Calculations on CsCl-type AgCd (1 1 0) (d_slab = 14.1 Å) with r2SCAN meta-GGA yield a mean nearest-neighbour distance of 2.915 Å, an extent of the slab's atomic coordinates along the surface normal of 12.45 Å and a shortest nearest-neighbor distance of 2.906 Å. With r2SCAN meta-GGA, we obtain for TaPt8 (1 1 0) (I4/mmm, no. 139) (d_slab = 5.9 Å) a mean nearest-neighbour distance of 2.710 Å, an extent of the slab's atomic coordinates along the surface normal of 3.875 Å and a shortest nearest-neighbor distance of 2.706 Å. Calculations on Ti3TaIn2 (11-20) (P-3m1, no. 164) (d_slab = 9.3 Å) with r2SCAN meta-GGA yield a mean nearest-neighbour distance of 2.783 Å, an extent of the slab's atomic coordinates along the surface normal of 7.589 Å and a shortest nearest-neighbor distance of 2.690 Å. With r2SCAN meta-GGA, we obtain for FeRhPdZn (1 1 0) (F-43m, no. 216) (d_slab = 6.3 Å) a mean nearest-neighbour distance of 2.553 Å, an extent of the slab's atomic coordinates along the surface normal of 4.511 Å and a shortest nearest-neighbor distance of 2.503 Å. With r2SCAN meta-GGA, we obtain for MnPd4Al5 (1 1 0) (P4/mmm, no. 123) (d_slab = 8.5 Å) a mean nearest-neighbour distance of 2.582 Å, an extent of the slab's atomic coordinates along the surface normal of 6.543 Å and a shortest nearest-neighbor distance of 2.521 Å. Calculations on CrMoCN (11-20) (P3m1, no. 156) (d_slab = 5.6 Å) with r2SCAN meta-GGA yield a mean nearest-neighbour distance of 1.952 Å, an extent of the slab's atomic coordinates along the surface normal of 4.205 Å and a shortest nearest-neighbor distance of 1.855 Å. With r2SCAN meta-GGA, we obtain for BaAg3Sb2 (1 0 0) (C2/m, no. 12) (d_slab = 7.9 Å) a mean nearest-neighbour distance of 2.871 Å, an extent of the slab's atomic coordinates along the surface normal of 6.263 Å and a shortest nearest-neighbor distance of 2.721 Å. Calculations on a thin film exposing the (101) face of RuIrCu (about 10 Å thick, with silver in place of the outermost copper) with GGA-PBEsol yield a mean nearest-neighbour distance of 2.564 Å, a thickness excluding van der Waals radii of 9.770 Å and a distance from a substituted site to the nearest host atom in the film of 2.599 Å. Calculations on KAgF3 (1 0 0) (Pnma, no. 62) (d_slab = 6.2 Å) with r2SCAN meta-GGA yield a mean nearest-neighbour distance of 2.161 Å, an extent of the slab's atomic coordinates along the surface normal of 5.014 Å and a shortest nearest-neighbor distance of 2.011 Å. Calculations on Ca2PdIn (1 1 0) (P4/mmm, no. 123) (d_slab = 5.0 Å) with r2SCAN meta-GGA yield a mean nearest-neighbour distance of 2.947 Å, an extent of the slab's atomic coordinates along the surface normal of 2.852 Å and a shortest nearest-neighbor distance of 2.838 Å. With r2SCAN meta-GGA, we obtain for FeIr4Rh3 (0 1 0) (C2/m, no. 12) (d_slab = 5.4 Å) a mean nearest-neighbour distance of 2.559 Å, an extent of the slab's atomic coordinates along the surface normal of 3.942 Å and a shortest nearest-neighbor distance of 2.522 Å. With r2SCAN meta-GGA, we obtain for WMo3 (1 1 0) (Fm-3m, no. 225) (d_slab = 8.9 Å) a mean nearest-neighbour distance of 2.656 Å, an extent of the slab's atomic coordinates along the surface normal of 6.583 Å and a shortest nearest-neighbor distance of 2.629 Å.